Computed values

Compound & System & Theory & Cl-Al Mayer bond order (additional bond between the two reactants) & Total Hirshfeld charge on the first reactant's atoms [e] \\
\hline
NbH$_{3}$Cl$_{2}$···AlH$_{2}$Cl product complex formed by gas-phase ligand exchange between NbH$_{2}$Cl$_{3}$ and AlH$_{3}$ & spin-zero state & ωB97X-D3(BJ) & 0.85 & -0.07 \\